Calculated properties

monoclinic HfO2, +3% shear strain between [100] and [010]; HISS+SOC; theoretical Eg 6.5 eV; vs measured: unstrained HfO2 (monoclinic, P21/c): band gap = 5.7 eV
tetragonal francium indium chloride (FrIn2Cl3) [I4/mmm]; DD-PBE0; theoretical Eg 4.1 eV